{"compound": "blue gold (AuIn2)", "method": "WC+SOC", "DOS near EF (about ±0.2 eV) [states/eV per atom]": 0.349, "Fermi-surface average of vF [10⁵ m/s]": 11.13}
{"compound": "cubic HfCu2In", "space_group": "No. 225", "method": "LDA (VWN)", "DOS near EF (about ±0.2 eV) [states/eV per atom]": 0.321, "Fermi-surface average of vF [10⁵ m/s]": 7.355}